{"formula": "La₂Ge₂Si", "sg": "C2/m", "xc": "r2SCAN meta-GGA", "ratio of absorption cross-section to particle volume for a small sphere suspended in water at wavelengths of 400 to 700 nm [μm²/μm³]": 15, "ratio of absorption cross-section to particle volume for a small sphere suspended in water at wavelengths of 700 to 1350 nm [μm²/μm³]": 5.3}
{"formula": "Hf₄AlGeN₂", "sg": "P-6m2", "xc": "r2SCAN meta-GGA", "N_5d(EF) of Hf in states/(eV·Hf atom)": 0.50, "N_3p(EF) of Al in states/(eV·Al atom)": 0.15, "N_4s(EF) of Ge in states/(eV·Ge atom)": 0.012, "N_4p(EF) of Ge in states/(eV·Ge atom)": 0.23, "N_2p(EF) of N in states/(eV·N atom)": 0.061}
{"formula": "Ni₃S₂", "sg": "Cmcm", "xc": "r2SCAN meta-GGA", "maximum ρλ over the transport axes [×10⁻¹⁶ Ω m²]": 31.6}
{"formula": "NaGa₂Br₃", "sg": "I4/mmm", "xc": "r²SCAN+rVV10 shifted to the HSE06 gap", "static refractive index n(0)": 2.27, "optical dielectric constant": 5.18, "real part of the complex refractive index at 589 nm": 2.49, "zero-frequency electronic birefringence Δn(0)": 0.133, "birefringence Δn at 589 nm": 0.222, "direct absorption onset at α = 1 μm⁻¹ [eV]": 2.39}